First-principles data

Calculations on ScHfRhZn [F-43m, #216] with r2SCAN+SOC yield an electronic density of states near the Fermi level (within about 0.4 eV) of 0.600 states/eV per atom.
Calculations on the (100) facet of BaIr<sub>2</sub>Sn<sub>2</sub> [I4/mmm, #139] (d<sub>slab</sub> = 4.4 Å) with DFT-PBEsol yield a WF of 3.76 eV.
Calculations on a neutral Si vacancy (6-fold site) in Y<sub>2</sub>Au<sub>2</sub>Si<sub>3</sub> [P2<sub>1</sub>/m, #11] (simulation box of 28 atoms) with DFT-r2SCAN yield an average nearest-neighbor outward relaxation at the defect site of -0.056 Å and a largest host-atom relaxation distance of 0.150 Å.
With DFT-r2SCAN, we obtain for the (11-20) facet of Ti<sub>3</sub>Pt<sub>2</sub>NiGe<sub>3</sub> [P3m1, #156] (d<sub>slab</sub> = 8.2 Å) (remark: doubtful: the gap is so narrow that the bands may be crossed or inverted) a calculated energy band gap of 0.13 eV.
With DFT-HSE06, we obtain for the (100) facet of SrAl<sub>2</sub>Te<sub>4</sub> [I422, #97] (d<sub>slab</sub> = 16.4 Å) a surface formation energy of 0.15 J m⁻².
Calculations on a Ru substitutional on Fe in FePS [P2<sub>1</sub>/c, #14] (on 1 of 12 sublattice sites) with DFT (LDA) yield a calculated largest energy gap near the Fermi level of 0.482 eV and a calculated energy of the lowest unoccupied state relative to the highest occupied state of 0.482 eV. Measurements on undoped FePS (arsenopyrite type, P21/c) find a band gap of 0.25 eV (ceramic, thermal gap, from resistivity above 500 K, resistivity vs temperature).
With DFT-HSE06, we obtain for the (10-11) facet of Co<sub>5</sub>Ge<sub>3</sub> [P6<sub>3</sub>/mcm, #193] (d<sub>slab</sub> = 5.6 Å) a calculated energy band gap of 0.00 eV.
Calculations on a neutral Zn vacancy (site 5 of 6) in ordered ZnS<sub>0.5</sub>Te<sub>0.5</sub> [Cm, #8] (pure-element reservoirs, 36-atom supercell) with DFT-r2SCAN (remark: doubtful: it includes the strain energy of another functional's geometry) yield a formation enthalpy of 3.13 eV.
With DFT-r2SCAN, we obtain for Si substituting for P in In2Al3PAs4 [P1] (1 in 4) an a-axis length of 4.101 Å, a lattice constant b of 5.828 Å, a lattice parameter c of 10.87 Å, a mean dopant-site bond length (CN = 4) of 2.473 Å and a ΔV<sub>atom</sub>/V<sub>atom</sub> of 0.628 %.
Calculations on a neutral interstitial H atom in Pt<sub>7</sub>Cu<sub>5</sub> [Pmm2, #25] (Cu-rich limit, 36-atom supercell) with r2SCAN+SOC (remark: doubtful: it includes the strain energy of another functional's geometry) yield a formation enthalpy of 0.36 eV.
Calculations on an As substitutional on Ge in SrRh<sub>2</sub>SiGe [I4mm, #107] (on 1 of 5 sublattice sites) with DFT-PBEsol yield a substitutional energy of -0.11 eV.
Calculations on a neutral Se-on-S antisite (site 3 of 9) in a sheet of HfSn4S9Se (30-atom cell) with optB88-vdW yield a CBM depth below vacuum of 5.82 eV.
With DFT (LDA), we obtain for ordered Hf<sub>0.25</sub>Zr<sub>1.75</sub>S [Cmc2<sub>1</sub>, #36] (pair in the far arrangement) (remark: doubtful: it includes the strain energy of another functional's geometry) a pairwise interaction energy ΔE<sub>int</sub> (positive = repulsive) of -0.005 eV.
With DFT-HSE06, we obtain for the (001) facet of Pd<sub>2</sub>Cu<sub>2</sub>Sn [C2/m, #12] (d<sub>slab</sub> = 13.6 Å) a WF of 4.29 eV.
Calculations on Y<sub>4</sub>TeS<sub>4</sub> [P-1, #2] with DFT-PBEsol yield a calculated energy band gap of 0.00 eV.
Calculations on Lu<sub>2</sub>V<sub>3</sub>O<sub>8</sub> [C2/m, #12] with DFT-HSE06 yield a calculated energy band gap of 1.66 eV.
Calculations on Ba<sub>2</sub>Bi<sub>2</sub>LiAgS<sub>2</sub>Se<sub>4</sub> [Amm2, #38] with PET-OMAD-S+D3(BJ) (machine-learned potential) yield an E<sub>f</sub> of -1.13 eV atom⁻¹.
Calculations on a neutral Y vacancy (next to 3 Si and 3 Te) in Y<sub>6</sub>Si<sub>2</sub>AsTe<sub>3</sub> [P-1, #2] (pure-element reservoirs, 36-atom supercell) with r2SCAN+D3(BJ)+SOC (remark: doubtful: it includes the strain energy of another functional's geometry) yield a formation enthalpy of 4.75 eV.
With DFT-PBEsol, we obtain for the (001) facet of ScW [P4/nmm, #129] (d<sub>slab</sub> = 15.0 Å) a WF of 3.07 eV.
Calculations on the (110) facet of MgRh<sub>2</sub>Si [Fm-3m, #225] (d<sub>slab</sub> = 6.3 Å) with DFT (LDA) (remark: doubtful: it includes the strain energy of another functional's geometry) yield a surface formation energy of 1.72 J m⁻².
Calculations on LaY<sub>4</sub>As<sub>5</sub> [C2/m, #12] with DFT-PBEsol yield an E<sub>f</sub> of -1.57 eV atom⁻¹.
With EAM (force field), we obtain for orthorhombic Ta4TiWMo10 [Cmmm, No. 65] a v<sub>t</sub> (polycrystal) of 2.883 km s⁻¹ and a Debye temperature from elastic wave velocities of 379.1 K.
Calculations on Ca<sub>6</sub>O<sub>5</sub>F [C2/m, #12] with DFT-PBEsol (remark: without LO-TO splitting) yield an ω<sub>max</sub>(Γ) of 427 cm^-1.
With DFT-HSE06, we obtain for CoNi<sub>3</sub>GeSi<sub>3</sub> [R3, #146] an electronic density of states near the Fermi level (within about 0.4 eV) of 0.215 states/eV per atom.